{"formula": "W2TaTi", "sg": "F-43m", "xc": "vdW-DF2", "theoretical energy gap [eV]": 0.00}
{"formula": "ordered Rb2Se0.5Te0.5", "sg": "R-3m", "xc": "evGW0@r2SCAN", "theoretical energy gap [eV]": 3.62}
{"formula": "Ir3Ti", "sg": "P63/mmc", "xc": "HSE", "theoretical energy gap [eV]": 0.00}
{"formula": "SnNb2Ti", "sg": "P42/mmc", "xc": "HSE", "theoretical energy gap [eV]": 0.00}
{"formula": "InPdCoSc", "sg": "F-43m", "xc": "optB88-vdW", "theoretical energy gap [eV]": 0.00}
{"formula": "PbNaCl3", "sg": "Pm", "xc": "r²SCAN", "theoretical energy gap [eV]": 3.95}
{"formula": "Ge3P4", "sg": "P-43m", "xc": "r²SCAN", "theoretical energy gap [eV]": 0.40}
{"formula": "Sn3Ti2S4Se6", "sg": "P3m1", "xc": "rVV10", "remark": "doubtful: the gap is so narrow that the bands may be crossed or inverted", "theoretical energy gap [eV]": 0.02}
{"formula": "AgKCsF5", "sg": "Pmmm", "xc": "DFT-LDA", "theoretical energy gap [eV]": 0.00}
{"formula": "silver lanthanum molybdate (LaAgMo2O8)", "sg": "I-4", "case": "at 20 GPa", "xc": "HSE", "theoretical energy gap [eV]": 3.18}
{"formula": "GaInAsP", "sg": "P-4m2", "case": "+0.75% uniaxial strain along [001]", "xc": "r2SCAN+D3(BJ)-ATM", "theoretical energy gap [eV]": 0.87}
{"formula": "Bi2TmO4I", "sg": "P4/mmm", "xc": "HSE", "remark": "doubtful", "theoretical energy gap [eV]": 2.19}
{"formula": "Al2ZrZn3Ir6", "sg": "Immm", "case": "-1.5% biaxial strain in the (100) plane", "xc": "r²SCAN", "theoretical energy gap [eV]": 0.00}
{"formula": "Ca4As2HBr", "sg": "R-3m", "case": "on the lattice of Sr4As2HBr", "xc": "HSE", "theoretical energy gap [eV]": 2.48}
{"formula": "GaBiO3", "sg": "Pmc21", "xc": "DD-RSH-CAM", "theoretical energy gap [eV]": 4.33}
{"formula": "MoPt2-type Pt2V", "sg": "Immm", "case": "-2.25% biaxial strain in the (010) plane", "xc": "HSEsol", "theoretical energy gap [eV]": 0.00}
{"formula": "AgScTe2", "sg": "P-4m2", "xc": "LDA (VWN)", "theoretical energy gap [eV]": 1.31}
{"formula": "Sr2H2BrI", "sg": "P4mm", "xc": "PBEsol+D3(BJ)", "theoretical energy gap [eV]": 3.29}
{"formula": "HgCd2Te3", "sg": "Imm2", "xc": "PBEsol+D3(BJ)", "remark": "doubtful: the gap is so narrow that the bands may be crossed or inverted", "theoretical energy gap [eV]": 0.10}
{"formula": "VTaSi4", "sg": "Cm", "xc": "GGA-PBEsol", "theoretical energy gap [eV]": 0.00}
{"formula": "HfCuAg3Zn", "sg": "R3m", "xc": "HSE03+SOC", "theoretical energy gap [eV]": 0.00}
{"formula": "Be2SeS", "sg": "Imma", "xc": "r2SCAN+D3(BJ)", "theoretical energy gap [eV]": 3.52}
{"formula": "Pd2BaP2", "sg": "P4/mmm", "case": "on the lattice of CaPd2P2", "xc": "DFT-LDA", "theoretical energy gap [eV]": 0.00}
{"formula": "InNb5", "sg": "P4/mmm", "case": "+3.6% biaxial strain in the (001) plane", "xc": "AM05", "theoretical energy gap [eV]": 0.00}